Simulation summary

* Cu2MoO4 in C2/c, temperature: 300: Boltzmann equation in PET-MAD, on a structure that the potential relaxed and DFT didn't orientationally averaged κph at T = 300 K from the BTE with MLIP force constants 2.86 W m⁻¹ K⁻¹, MLIP-BTE lattice thermal conductivity κL in the best-conducting direction at 300 K 5.70 W m⁻¹ K⁻¹, LTC in the most thermally resistive direction at 300 K from the phonon Boltzmann equation with MLIP force constants 1.15 W m⁻¹ K⁻¹, κL,max/κL,min at 300 K (MLIP, BTE) 4.94, isotropic average of κl at 300 K in the absence of isotopic disorder (MLFF-based Boltzmann transport calculation) 2.88 W m⁻¹ K⁻¹, MLIP-BTE average phonon linewidth normalized by frequency at 300 K 4.11 %